Computed values

Crystal  Space group  Method  Enthalpy of formation [eV atom⁻¹]
MgLu2Se4  P2/m, #10  r²SCAN+rVV10  -1.9
MgLi6Br6Cl2  R3m, #160  DFT-r2SCAN  -1.8
Zn3CsPI4  P3m1, #156  r²SCAN+rVV10  -0.8
t-platinum dibismuthide  -  r²SCAN+rVV10  -0.2